Calculated properties

Compound, Space group, Case, Theory, Remark, Result
a-Al2O3 (7.2 OH/nm²), -, "surface O atom (bonded to 2 Al; 2.2 Å below the adsorbate-free surface's top heavy atom) beside reacted CF2 (turned into CH2F2O (with H2O from the slab, with no bond to the surface)), surface concentration Γ = 0.90 nm⁻²", PBEsol ΔSCF on r²SCAN+rVV10 geometries, "its lab check passed, but had no case like this; one small patch, and a learned potential made the glass; the surface is metastable, as it has a lower form; other products may be lower", "O 1s core-level binding energy (CLBE, from the surface's pre-adsorption vacuum level, aligned to one measured peak) 535.61 eV; O 1s chemical shift referenced to the substrate's own O 1s line -0.43 eV"
Ir, "Fm-3m, cubic", "random substitution of iridium by aluminum, defect-to-lattice-site ratio 2.9:100", PBEsol, -, typical Al–Al nearest-neighbor distance 4.48 angstrom; typical separation of Al from its nearest Ir neighbour 2.69 angstrom; typical Ir–Ir nearest-neighbor distance 2.70 angstrom
amorphous SiO2 with a surface OH density of 4.1 nm⁻², -, "band of the Si-H stretch of SiH2 bonded to I and O (2 modes per cell) at the reacting site after the step O-H* + SiH2I2 → O-SiH2I* + HI, simulation cell of 1.5 nm²", r²SCAN+rVV10, "such values missed their lab check in r2SCAN+rVV10; one small patch, and a learned potential made the glass; the product may have lower forms", "position of the band's lowest-lying mode in the harmonic approximation 2249 1/cm; highest harmonic frequency in the band 2284 1/cm; harmonic IR band position for out-of-plane polarization 2284 1/cm; band position (harmonic, electric vector parallel to the surface) 2252 1/cm"
gaseous HfH2⁻, -, "doublet, anion of: hafnium dihydride", ωB97X-D3(BJ), -, E_ZPE 0.194 eV
"Hf(MeCp)2Me(OMe) adsorbed on hydroxylated anatase TiO2(001), with 4.7 terminal OH per nm²", -, "coverage 0.39 per nm², intact", r²SCAN+rVV10, the real surface's reconstruction is left out, "shortest O-H···O hydrogen bond length, from surface H to acceptor O 1.40 angstrom; largest Hf-O bond length change, adsorbed minus free molecule 0.108 angstrom; largest Hf-C bond length change, adsorbed minus free molecule -0.046 angstrom; largest C-O bond length change, adsorbed minus free molecule 0.038 angstrom"
"amorphous multicomponent oxide with In, Ga and Zn cations in a mole ratio of 1:1:4", -, "Zn atom (neighbours O at 1.87, 2.01 and 2.17 Å; H at 1.63 Å; nearest metal Ga at 2.62 Å; 1.37 Å from the defect) at an O vacancy holding one H (charge 0; as H on metal; the missing O was bonded to 2 Ga and 2 Zn; nearest metals Zn at 1.4 Å, Ga at 1.9 Å, Ga at 2.3 Å, Zn at 2.6 Å and Zn at 3.0 Å)", r²SCAN, a learned potential made the glass; this form is never the stable one in HSE06, local s spin magnetization inside the PAW sphere -0.003 electrons; p-orbital spin population in the atom's PAW sphere 0.000 electrons; d contribution to the atomic spin moment inside the PAW sphere 0.021 electrons
AlN, "P6_3mc, hexagonal", "B4 structure, shear plane (0001), shear direction [1-100], other stresses relaxed to a constant 2 GPa hydrostatic tension, stress and strain as increments from the hydrostatic state", r²SCAN, -, effective elastic constant of the slowest sound wave at shear strain γ = 28% 11.2 GPa
amorphous In-Ga-Zn oxide (In:Ga:Zn = 1:3:2), -, "O atom (bonded to 2 Ga and 1 Zn; 2.85 Å from the defect) at interstitial H (charge +1; as a hydroxyl; nearest metals Ga at 2.3 Å, Zn at 2.4 Å, Ga at 3.3 Å, Zn at 3.3 Å and Zn at 3.4 Å)", r²SCAN, "not checked against measurements; a learned potential made the glass; without the cell's charged background, about 0.2 eV higher per unit of positive charge; with the core hole its sign may differ", "ΔEB(O 1s, initial state) with respect to the pristine-film O average 0.09 eV; O 1s BE shift (initial state only, same atom, defective minus pristine) 0.09 eV"
"3C-SiC:N (F-43m, [N] = 1.8×10²¹ cm⁻³, 3.7% of C sites)", -, "periodically doped with neutral impurities, r2SCAN cell parameters from before doping, excluding SOC", HSE06 on r²SCAN geometries, not checked against measurements, "host-core-aligned shift of the valence band maximum (VBM) with doping -0.075 eV; spectral weight retained by the valence band edge 96 %; nitrogen character of the valence band edge 0.9 %; CBM energy of the doped crystal relative to the pristine CBM, after alignment at the host cores -0.134 eV; conduction-band-edge spectral weight after doping 99 %; CBM weight on N 1.6 %"
zinc blende AlAs, "F-43m, cubic", "Ge_Al, lowest formation energy configuration for each q", DD-r²SCAN, not checked against measurements, isotropic elastic dipole in charge state +1 with the Fermi level at the VBM (positive for lattice expansion) -0.1 eV
adsorbate-free Mo(110), -, "C atom (in C4H12NSi; bonded to 3 H and N; one of 2 alike) of reacted SiMe3(NMe2) (split into C4H12NSi (on Mo) and CH3 (on Mo)), surface concentration Γ = 0.89 nm⁻²", r²SCAN ΔSCF on r²SCAN+rVV10 geometries, "its lab check passed, but had no case like this; other products may be lower", carbon 1s electron binding energy below the Fermi level after calibration against a single experimental peak 285.65 eV
zinc blende GeSi, "F-43m, cubic", "Br_Ge, ordered host, defect in charge state +1", HSE06, "rough, as its electronic state depends on the k-points", nearest-neighbor Br–Si distance (4 Si atoms) 2.71 angstrom
gaseous Si(iBu)F3, -, name: trifluoro(isobutyl)silane, ωB97M-V//ωB97X-D3(BJ), -, ΔE for cation relaxation from the neutral equilibrium structure -0.98 eV
"cleavage of hydrogen from surface-bound CNH2, with CNH and H both staying adsorbed, on RuAl(100) terminated by aluminum", -, -, rev-vdW-DF2, -, "N–H distance in the transition state, breaking bond 1.53 angstrom; magnitude of the imaginary vibrational wavenumber at the saddle point, slab kept rigid 1074 1/cm; Bader charge on the adsorbate in the transition state (net) -2.16 e; ZPE correction to Ea,fwd -0.19 eV"
a-HfO2 (6.7 OH/nm²), -, "reaction Hf(NMe2)4 → HfC8H24N4(H)* (in which the surface's O-H bond parts, with what it took from the surface in brackets; Hf(NMe2)4 = tetrakis(dimethylamido)hafnium) at a full inhibitor layer of (dimethylamino)trimethylsilane (bound by SiMe3(NMe2) + H* → SiC3H9* + C2H7N; 2.5 per nm²), less one molecule per cell,, supercell area of 1.19 nm²", optB88-vdW//r²SCAN+rVV10, "not checked against measurements; from a constrained structure, not a true saddle; one patch of a glass that a learned potential made", "transition-state energy relative to the separated reactants -1.06 eV; activation energy Ea referenced to the adsorbed state 0.27 eV; inhibitor-induced shift in transition-state energy (inhibited minus uninhibited surface, each at its best site) 1.21 eV"
InGaZnO4 in the amorphous phase, -, "Zn atom (bonded to 4 O; 2.74 Å from the defect) at an O vacancy holding one H (charge -1; as H on metal; the missing O was bonded to 2 In and 2 Zn; nearest metals In at 2.0 Å, Zn at 2.0 Å, In at 2.5 Å, Zn at 2.8 Å and Ga at 3.6 Å)", r²SCAN, "not checked against measurements; a learned potential made the glass; it may ionize in a larger cell; metals trap two of the electrons, and in HSE06 such forms are almost never as stable as charge +1; without the cell's charged background, about 0.2 eV higher per unit of positive charge; with the core hole its sign may differ", "ΔEB(Zn 1s, initial state) with respect to the pristine-film Zn average 0.37 eV; Zn 1s BE shift (initial state only, same atom, defective minus pristine) 0.65 eV"
gaseous WOI4, -, -, PBE0-D3(BJ), -, "W-O bond length (central atom to ligand) 1.660 angstrom; W-I bond length (central atom to ligand) 2.667 angstrom; q(W) of the central atom, IAO 1.16 e; QTAIM atomic charge q(W) at the central atom 2.04 e"
In dangling bond (backed by two As and one O) with Si in place of the In near the interface of HfO2 on In-terminated InAs(001), -, "0.2 Å into InAs from interface 1 (cation-terminated top (001) face of InAs, in contact with HfO2)", HSE06, one site in one model; one charge is only metastable; this method missed its lab check, "trap energy ET − EV for the +1/0 transition, with respect to the InAs valence band 0.87 eV"
CuAu-type GaInAs2, -, "interstitial O diffusion, an ordered alloy, path: the lowest for long-range travel within one plane, charge 0", PBEsol, not checked against measurements, activation energy for migration 1.21 eV
"stepped silicon (001)-(2×1) surface, nonrebonded SB edge structure, all other surface sites capped by H", -, "reaction SiH4(g) → SiH3* + H* (dissociative adsorption) at two neighbouring atoms of a step's edge (bare Si and bare Si), surface supercell of 4.73 nm²", r²SCAN+rVV10, -, "ΔE_ZPE of the intrinsic activation barrier (adsorbed state → TS) -0.03 eV; ZPE correction to the transition state energy, referenced to the separated reactants 0.00 eV; ZPE correction to the adsorption energy of the unreacted adsorbed state 0.03 eV; change in zero-point energy from the separated reactants to the product 0.07 eV"
formation of GeBr(OH)3 and Ge(OH)4 from HBr and Ge(OH)3(OGe(OH)3) in an aqueous medium, -, "undissociated solutes at 1 mol L⁻¹ in pure water, no explicit solvent molecules", ωB97M-V/SMD//B3LYP-D4, checked against only a few measurements, free energy of reaction ΔGr (T = 25 °C) -37.4 kJ mol⁻¹; change in electronic energy on reaction -34.1 kJ mol⁻¹
Mn-doped polar orthorhombic HfO2 (Pca2₁) with Mn on 3.12% of cation sites and charge-compensating vacancies on 1.56% of O sites, -, "σ = 0, Hf31MnO63 SQS (one configuration), homogeneous P reversal through Pbcm, O anions traversing the metal planes", r²SCAN+rVV10, -, average displacement of the anions with respect to the cations 0.689 angstrom; average effective charge carried by an anion during switching -2.03 e
single gas-phase pair of neutral Mn and Hg atoms, -, "lowest-energy state found, zero impact parameter, as a function of c.m. collision energy", scalar-relativistic PBE0, not checked against measurements, turning-point distance for a collision energy of 1000 eV 0.653 angstrom; turning-point distance for a collision energy of 3000 eV 0.4724 angstrom
O interstitial defect in amorphous Ga2O3, -, site average, DD-PBE0, "a learned potential made the glass; not checked against measurements, and a related check on crystals missed", Ec − ε(−2/0) 2.19 eV; ε(−2/0) − Ev 2.67 eV
gaseous Ti2(C6H18N4Si)2(NMe2)4 (C6H18N4Si has SMILES CN(C)[Si]([N-2])(N(C)C)N(C)C), -, "from the crystal with space group P-1, 1 formula unit per primitive cell", rev-vdW-DF2, -, electric dipole moment 0.00 D; lowest harmonic frequency 17 1/cm; d_avg(Ti–N) 1.925 angstrom; mean bridged Ti-Ti distance 2.820 Å
charge-compensated Sc-doped tetragonal Hf0.5Zr0.5O2 (P42/nmc) with Sc on 6.25% of cation sites and vacancies on 1.56% of O sites, -, "polar-phase (111) in-plane lattice, ε∥ = -2%, this phase in its lowest-energy epitaxial orientation, single quasirandom Hf15Zr15Sc2O63 supercell", r²SCAN+rVV10, "this method missed its lab check; the tetragonal cell is distorted, and is tetragonal only on average", "mean static dielectric constant at fixed strain 33.4; static relative permittivity perpendicular to the film plane, strain held fixed, 4-fold axis inclined about 55° to the normal 35.9; lowest principal static κ at fixed strain 18.6; intermediate principal static dielectric constant at constant strain 37.3; maximum principal value of the clamped static dielectric tensor (constant strain) 44.3"
"clean Si(001)-2×1, with one Sb atom in the nearest like top site that isn't bonded to the site", -, "reaction SiH4(g) → SiH3* + H* (dissociative adsorption) at the two atoms of one dimer (bare Si and bare Si), 2.36 nm² cell", r²SCAN+rVV10, -, "formed Si-Si bond length in the final state (FS) 2.34 angstrom; r(H-Si), bond formed, in the product geometry 1.49 angstrom"
rock salt TiN, -, "nearest-neighbor P_N–V_N pair, most stable configuration on the diffusion path", RPBE, a rival form or path lies close; not checked against measurements, "algebraically smallest eigenvalue of Pij, the elastic dipole tensor (positive if the crystal expands) 17.5 eV; intermediate eigenvalue of the elastic dipole tensor (positive for lattice expansion) 19.7 eV; elastic dipole tensor, max. principal value (> 0 for expansion) 21.7 eV"
hydroxylated m-ZrO2(-111) with 4.5 bridging OH/nm², -, "reaction [C4H10O3P]H* + MoCl5 → [C4H10O3P]MoCl4* + HCl at a full inhibitor layer of butylphosphonic acid (bound by BuPO3H2 + OH* → PC4H10O3* + H2O; 4.5 per nm²), less one molecule per cell,, 1.33 nm² supercell, gas pressure 10 Pa", transition-state theory on HSE06-D3(BJ)//r²SCAN+rVV10, not checked against measurements; a chelated product may be lower; an unconfirmed saddle; the reference layer relaxed to a lower form; the separated products may be too high; with estimated vibrations, "log10 of the net rate per site in s⁻¹ at 250 °C, ignoring competing reactions -2.3; log10 of the net rate per site in s⁻¹ at 400 °C, ignoring competing reactions -2.0; log10 of the net rate per site in s⁻¹ at 550 °C, ignoring competing reactions -1.7"
α-AlF3, "R-3c, rhombohedral", Ta_Al, DD-RSH-CAM, -, maximum stable charge state 2 e; lower end of the stable charge-state range -2 e
SiHCl(ads) → SiH(ads) + Cl(ads) on the Cu(111) surface, -, -, optB88-vdW//rev-vdW-DF2, the same calculation in rev-vdW-DF2 missed its lab check, reaction barrier measured from the adsorbed reactant 0.33 eV
"gadolinium–titanium co-doped tetragonal ZrO2 (P42/nmc), on 6.25% and 3.12% of cation sites respectively, with 1.56% of O sites vacant as compensation", -, "σ = 0, single SQS configuration, Zr29Gd2TiO63", r²SCAN+rVV10, -, mean Born dynamical charge of Gd 4.09 e; mean Born dynamical charge of Zr 5.42 e; mean Born dynamical charge of Ti 4.93 e; mean Born dynamical charge of O -2.70 e